Calculated properties

- amorphous Si3N4 with 4.3 NH2 and 4.3 NH per nm², reaction [C2H3O2]* + Mo(cht)(CO)3 → [C2H3O2]Mo(cht)(CO)2* + CO (Mo(cht)(CO)3 = tricarbonyl(cycloheptatriene)molybdenum) at a full inhibitor layer of acetic acid (bound by AcOH + NH2* → C2H3O2* + NH3; 4.3 per nm²), less one molecule per cell,, 1.16 nm² cell, gas at 10 Pa: transition-state theory on r2SCAN+rVV10 (remark: not checked against measurements; an unconfirmed saddle; its edge-sharing tetrahedra may be unusually reactive; one patch of a glass that a learned potential made; the slab has a lower form; with estimated vibrations) Arrhenius activation energy for reaction from the adsorbed state (250 °C) 1.56 eV, log10(ν / s⁻¹) of the reaction out of the adsorbed state at 250 °C 12.7, log10 of the rate constant from the adsorbed state in s⁻¹ at 250 °C -2.3, lg(k_rev/s⁻¹), T = 250 °C 6.1, log10 of the reactive sticking probability at 250 °C -13.2
- clean copper (111) surface, reaction [C6H5S]* + HfCl4 → Cl* + [C6H5S]HfCl3 at a full inhibitor layer of benzenethiol (bound by PhSH → C6H5S* + ½ H2; 5.4 per nm²), less one molecule per cell,, 1.48 nm² surface unit cell, gas-phase pressure of 10 Pa: transition-state theory on r2SCAN+rVV10 (remark: not checked against measurements; from a constrained structure, not a true saddle; the products lie above the transition state; the top may be a constrained point on the way into the layer; with estimated vibrations) Arrhenius activation energy for reaction from the adsorbed state (250 °C) 0.78 eV, log10(ν / s⁻¹) of the reaction out of the adsorbed state at 250 °C 12.7, log10 of the rate constant from the adsorbed state in s⁻¹ at 250 °C 5.3, log10 of the reactive sticking probability at 250 °C -9.1